Simulation summary

Calculations on Si on Ga's site next to Zn on Ga's site in InGaZnO4 in P2/m (Ga and Zn ordered in rows, charge 0, atom: Zn with 5 O at 1.98 to 2.22 Å, part of the defect) with r2SCAN ΔSCF (remark: such values missed their lab check, which had only other elements) yield a ΔE<sub>B</sub>(Zn 2p) relative to the perfect crystal of -0.03 eV, a Zn 2p initial-state CLS vs. defect-free bulk of -0.08 eV and a ΔE<sub>B</sub>(Zn 2p) due to final-state effects (vs. the pristine host) of 0.05 eV.